Computed values

r2SCAN run on YTiZn4 (space group F-43m) finished: plasma frequency = 4.24 eV, rms Fermi velocity = 4.80 ×10⁵ m/s, resistivity times mean free path = 14.8 ×10⁻¹⁶ Ω m², spin polarisation of current = -58 %
r2SCAN run on Pd3Pt3Au2 (space group C2/m) finished: computed band gap with spin-orbit coupling = 0.00 eV
r2SCAN+U run on vanadium(IV) sulfate (V(SO4)2) (space group P1) finished: mean Bader basin volume (V) = 7.0 Å³, mean Bader basin volume (S) = 3.6 Å³, mean Bader basin volume (O) = 15.4 Å³
r2SCAN shifted to the HSE06 gap run on rubidium tetrafluoroaluminate (RbAlF4) (space group Pmmn) finished: refractive index at long wavelengths = 1.42, electronic permittivity = 2.00, refractive index at 589 nm = 1.42, birefringence at long wavelengths = 0.006, birefringence at 589 nm = 0.006, Abbe number = 130
r2SCAN+rVV10 run on C9H15NO2 (space group P1) finished: elastic constant (C45) = -1.0 GPa, elastic constant (C46) = -0.2 GPa, elastic constant (C56) = -1.7 GPa
r2SCAN run on CoNi9Ge2 (space group P4/mmm) finished: field gradient Vzz (Co) = -5.34 ×10²¹ V/m², field gradient's asymmetry (Co) = 0.00, quadrupole coupling size (Co) = 54.3 MHz, highest NQR line (Co) = 11.6 MHz, field gradient Vzz (Ge) = 0.46 ×10²¹ V/m², field gradient's asymmetry (Ge) = 0.00
r2SCAN run on TmNi2Si2 (space group I4/mmm) finished: reflectance (450 nm) = 38 %, reflectance (550 nm) = 42 %, reflectance (633 nm) = 50 %, reflectance (650 nm) = 53 %
r2SCAN run on TiRhGa3 (space group Pm-3m) finished: states at the Fermi level per eV per atom of its element (Ti 3d) = 1.54, states at the Fermi level per eV per atom of its element (Rh 4d) = 0.45, states at the Fermi level per eV per atom of its element (Ga 4s) = 0.053, states at the Fermi level per eV per atom of its element (Ga 4p) = 0.18